amorphous form of InGaZnO4, Ga atom (bonded to 4 O; 3.91 Å from the defect) at an O vacancy holding one H (charge -1; as H on metal; the missing O was bonded to 1 In, 2 Ga and 1 Zn; nearest metals Ga at 2.0 Å, Zn at 2.0 Å, Ga at 2.2 Å, In at 2.4 Å and Zn at 3.3 Å)
functional: DFT-r2SCAN
remark: such values missed their lab check; a learned potential made the glass; it may ionize in a larger cell; metals trap two of the electrons, and in HSE06 such forms are almost never as stable as charge +1
quadrupole coupling C_Q of ⁷¹Ga: 19.2 MHz
field-gradient asymmetry η: 0.68